Calculated properties

Crystal; System; Functional; Remark; Quadrupole coupling C_Q of ¹⁷O [MHz]; Field-gradient asymmetry η
amorphous InGaZnO4 (a-InGaZnO4); "O atom (bonded to 4 In; 3.94 Å from the defect) at interstitial H (charge -1; as H on metal; nearest metals Ga at 1.6 Å, Zn at 2.0 Å, Ga at 2.8 Å, In at 3.0 Å and Ga at 3.3 Å)"; r2SCAN; "such values missed their lab check; a learned potential made the glass; usually not the lowest form at this charge; includes a lasting rearrangement of the glass"; -2.76; 0.45